DFT results

a mean-field microkinetic model on optB88-vdW//rev-vdW-DF2 (worse than guessing on published processes) gives Ir thermal ALD on Ir(111) with IrCl3 as the precursor and H2O as the co-reactant (doses: 10 Pa for 2 s then 100 Pa for 10 s, with 5 s purges) (remark: this model missed its lab check; no growth of Ir; that may be false, as this functional puts deposition too far uphill) a net growth per cycle (GPC) of Ir at 100 °C of 0.00 atoms/nm².

a mean-field microkinetic model on rev-vdW-DF2 (worse than guessing on published processes) predicts that thermal ALD of IrSi on Si-terminated IrSi(011) (axes b < a < c) from Ir(acac)(CO)2, then SiH3Cl (doses: 10 Pa for 2 s then 100 Pa for 10 s, with 5 s purges, acac: acetylacetonate) (remark: this model missed its lab check; growth from the precursor alone may be false; the precursor already loosens a ligand as it lands; the model has no sink for the precursor's carbon, so any that stays limits growth; some by-products' volatility is assumed; saturation is unsure, as dense layers rebuild the surface; no growth of IrSi, with solid SiO2 favoured; that may be false, as this functional puts deposition too far uphill) has a net growth per cycle (GPC) of Ir at 100 °C of 0.00 atoms/nm², a net growth per cycle (GPC) of Si at 100 °C of 0.00 atoms/nm², a net growth per cycle (GPC) of Ir at 200 °C of 0.043 atoms/nm² and a net growth per cycle (GPC) of Si at 200 °C of 0.072 atoms/nm².